LuScTa2O8 [Cm] was studied in HSEsol (remark: doubtful: it includes the strain energy of another functional's geometry), where its energy of mixing from LuTaO4 and ScTaO4 in the C2/m structure equals 9.354 meV/atom.